Simulation summary

Task: estimate the r2SCAN+SOC result for L12 AuCu3(311) (4.5-Å-thick slab) (remark: doubtful: it includes the strain energy of another functional's geometry).
Answer: surface energy 1.6 J m-2

Task: estimate the PBEsol result for EuAg4In8 [C2/m, No. 12].
Answer: cell length a 11.47 Å, b lattice parameter 9.921 Å and unit cell dimension c 5.794 Å

Task: estimate the r2SCAN+SOC result for Ta6Ru5Rh(100) [C2/m, No. 12] (18.7-Å-thick slab) (remark: doubtful: it includes the strain energy of another functional's geometry).
Answer: surface energy 3.0 J m-2

Task: estimate the r²SCAN result for Sr2NiO3Cl(100) [P4/nmm, No. 129] (5.7-Å-thick slab).
Answer: nearest-neighbor distance averaged over all atoms 2.213 Å, distance between the top and bottom atomic planes of the slab 4.090 Å and closest atom–atom distance 1.822 Å

Task: estimate the r2SCAN+D4 result for an antimony atom occupying a tellurium lattice site (Sb_Te) (site 6 of 8) in Cd3Zn5Te8 [Cm, No. 8] (on 1 of 24 sublattice sites) (remark: doubtful: the moment doesn't fit the electron count, so bands are partly filled on this k-mesh).
Answer: total magnetization of the cell 0.556 μB and largest atomic spin magnetic moment 0.111 μB

Task: estimate the HSE06 result for Co substituting for Cu (next to 8 Al and 2 Ru) in RuIrCu2Al8 [P422] (1 in 8).
Answer: substitution energy -0.5 eV

Task: estimate the r²SCAN result for a vanadium atom occupying a tungsten lattice site in barium tungsten oxide [C2/c, No. 15] (on 1 of 4 sublattice sites).
Answer: total magnetization of the cell 0.999 μB and largest atomic spin magnetic moment 0.232 μB

Q: What does PBEsol give for a titanium atom occupying a vanadium lattice site (Ti_V) (site 2 of 3) in divanadium trioxide [R-3, No. 148] (dopant: Ti, 6.25%)?
A: The cell length a is 4.789 Å, the unit cell dimension c is 14.73 Å, the average nearest-neighbor distance at the 6-coordinate dopant site is 1.986 Å and the atomic volume change ΔΩ/Ω0 is 0.716 %.

Task: estimate the r2SCAN+SOC result for Sc3AuAl2(110) [P4/mmm, No. 123] (12.0-Å-thick slab).
Answer: work function Φ 3.9 eV

Task: estimate the r2SCAN+SOC result for SrTiSn3(11-20) [P63/mmc, No. 194] (6.9-Å-thick slab).
Answer: work function Φ 4.2 eV

Task: estimate the r²SCAN result for BaRuP(101) [P4/nmm, No. 129] (3.7-Å-thick slab).
Answer: surface energy 1.0 J m-2

Task: estimate the PBEsol result for CrRu3(001) [Pmmn, No. 59] (4.6-Å-thick slab).
Answer: D(E) averaged from about 0.2 eV below to about 0.2 eV above EF 1.306 states/eV per atom

Q: What does r²SCAN give for a scandium atom occupying a zirconium lattice site (Sc_Zr) in zirconium disilicide [Cmcm, No. 63] (dopant: Sc, 25%)?
A: The cell length a is 3.697 Å, the b lattice parameter is 14.88 Å, the unit cell dimension c is 3.658 Å, the average nearest-neighbor distance at the 10-coordinate dopant site is 2.810 Å and the atomic volume change ΔΩ/Ω0 is 0.099 %.

Task: estimate the PBEsol result for Li3MnPt4Sn4 [P-43m, No. 215] (remark: not the ground state).
Answer: energy relative to the composition-weighted average of LiPtSn and MnPtSn in their F-43m forms 1.055 meV per atom, Hill-averaged Poisson ratio 0.402, polycrystalline longitudinal sound velocity 3.551 km s⁻¹, transverse acoustic velocity vT in polycrystalline form 1.439 km s⁻¹ and elastic-constant Debye temperature TD 180.9 K

Task: estimate the r²SCAN result for the (10-10) surface of Hf3Co2Zn3 [P-62m] (5.8 Å film).
Answer: D(E) averaged from about 0.2 eV below to about 0.2 eV above EF 0.769 states/eV per atom

Task: estimate the HSE06 result for Ba2In6Sn(11-20) [P-3m1, No. 164] (13.5-Å-thick slab) (remark: doubtful: it includes the strain energy of another functional's geometry).
Answer: surface energy 0.5 J m-2

Task: estimate the optPBE-vdW result for FeGe2 [P42/mnm].
Answer: mean atomic volume 17 A^3/atom

Task: estimate the PBEsol result for Ti3MoIr [Cmcm].
Answer: lowest optical phonon frequency at Γ (imaginary shown as negative) 101.2 cm-1

Task: estimate the PBEsol result for neutral antisite molybdenum on the osmium sublattice (Mo_Os) in LiMoOsAl [F-43m, No. 216] (32-atom supercell, referenced to the pure elements).
Answer: ΔEf 1.7 eV

Q: What does SevenNet-l3i5 (machine-learned potential) give for Ni3MoAl2B4 [Cm] (remark: doubtful: it relaxed to a cell whose proportions differ from the given one's by over 8%)?
A: The transverse acoustic velocity vT in polycrystalline form is 3.225 km s⁻¹ and the elastic-constant Debye temperature TD is 501.2 K.

Task: estimate the r2SCAN+SOC result for Ir2Pt [P-3m1].
Answer: D(E) averaged from about 0.2 eV below to about 0.2 eV above EF 1.086 states/eV per atom and mean carrier speed at the Fermi energy 4.734 10⁵ m/s

Q: What does r²SCAN give for a neutral Ca vacancy in Ca2Cu3AlGe4 [P-4m2] (30-atom cell)?
A: The mean radial displacement of the defect's first coordination shell (positive outward) is -0.018 Å and the largest displacement of a host atom is 0.059 Å.

Task: estimate the PET-MAD-S 1.6 (machine-learned potential) result for InGaAlB2Sb5 [Cm].
Answer: ΔEf 0.1 eV/atom

Q: What does HSE12 give for Ta4Ru5Zn(110) [P4/mmm, No. 123] (6.7-Å-thick slab)?
A: The theoretical bandgap is 0.0 eV.